When silver aluminum disulfide in No. 156 (+1% strain applied along the [1-100] axis) is calculated with DFT-PBEsol (remark: doubtful), the harmonic mean of the directional hole effective masses is 0.707 m_e.
We ran LAK on Mg1 Pb2 S3 in No. 31 (remark: doubtful) and found that its harmonic mean of the directional hole effective masses is 0.392 m_e.
We ran DFT-r2SCAN on Pb3HfSn2O9 in Cmmm (remark: doubtful) and found that its harmonic mean of the directional hole effective masses is 1.600 m_e.
When TiSiN2O in Cm is calculated with DFT-PBE, the harmonic mean of the directional hole effective masses is 1.600 m_e.
We ran GFN1-xTB (tight binding) on SnSi4C7 in P-6 and found that its harmonic mean of the directional hole effective masses is 0.604 m_e.
We ran DFT-PBE on Al1 In1 N3 Sc1 in No. 44 and found that its harmonic mean of the directional hole effective masses is 0.521 m_e.
We ran PW91 on O6 Pb2 Ta1 Tl1 in No. 225 (remark: doubtful) and found that its harmonic mean of the directional hole effective masses is 0.638 m_e.
We ran PBE+D3(BJ) on strontium diiodide in No. 225 (-1.5% (001) biaxial strain) and found that its harmonic mean of the directional hole effective masses is 0.565 m_e, its E<sub>strain</sub> is 3.677 meV per atom and its average in-plane stress (tensile positive) is -0.941 GPa.
We ran DFT-PBE on α-manganese sulphate (+1.5% equibiaxial strain in (100), other strain components zero) and found that its harmonic mean of the directional hole effective masses is 1.269 m_e, its largest on-site spin moment is 4.548 μB, its E<sub>strain</sub> is 1.255 meV per atom and its average in-plane stress (tensile positive) is 1.622 GPa. Experimentally, unstrained MnSO4 (orthorhombic, Cmcm) has an ordered moment of 4.8 μB (for Mn, 4.2 K).
When Fe1 Na1 O6 Y2 in No. 148 is calculated with mBJ, the harmonic mean of the directional hole effective masses is 1.165 m_e and the largest on-site spin moment is 2.475 μB.
When wurtzite AlN in P63mc is calculated with DFT-PBEsol, the harmonic mean of the directional hole effective masses is 0.627 m_e.
When Ag1 Cl4 In1 in No. 12 is calculated with DFT (LDA) (remark: doubtful), the harmonic mean of the directional hole effective masses is 2.040 m_e.
We ran MS2 on Br1 Cl1 Li1 Na1 in No. 160 (remark: doubtful) and found that its harmonic mean of the directional hole effective masses is 1.099 m_e.
When O6 Sn2 Ti1 Zr1 in No. 99 is calculated with DFT-PBE, the harmonic mean of the directional hole effective masses is 0.541 m_e.
We ran DFT (LDA) on In1 N4 Sc2 Y1 in No. 160 (-1.2% (0001) biaxial strain) and found that its harmonic mean of the directional hole effective masses is 0.401 m_e.
We ran DFT-PBE on Ge1 Mg2 N4 Si1 in No. 7 and found that its harmonic mean of the directional hole effective masses is 1.579 m_e.